Simulation summary

Within HSE06, Hf on In's site next to interstitial O in InGaZnO4 (P2/m) (Ga and Zn ordered in rows, charge 0, spin 1/2, on the In site with 6 O at a mean 2.19 Å, about Cs symmetry, nucleus: Zn with 6 O at 2.02 to 2.26 Å, 2.07 Å from the atom with the most spin) (remark: this charge is never the stable one) is found to have a ⁶⁷Zn quadrupolar coupling constant CQ of 15.0 MHz, an electric field gradient asymmetry parameter of 0.47, a Voronoi atomic spin population ρ of -0.005 electrons, a l = 0 projected spin population in the atom's PAW sphere of -0.006 electrons, a spin-up minus spin-down p occupation in the atom's PAW sphere of -0.005 electrons and a d-orbital spin population in the atom's PAW sphere of 0.006 electrons. Within r2SCAN+rVV10, Cr(CO)6 adsorbed on amorphous SiO2 with 4.1 OH per nm² (coverage 0.69 per nm², intact) (remark: this method missed its lab check; one small patch, and a learned potential made the glass; the surface is metastable, as it has a lower form) is found to have an electronic adsorption energy ΔE_ads, exothermic negative of -0.74 eV.